{"compound": "In4 Ir1 Y5", "space_group": "No. 123", "method": "DFT (r2SCAN)", "μ_0M_s [T]": 0.010, "Fermi-level spin polarization [%]": 4}
{"compound": "Br6 Cr1 Sn1 Tl2", "space_group": "No. 2", "method": "r2SCAN+U+rVV10", "ΔE_f [eV per atom]": -0.88}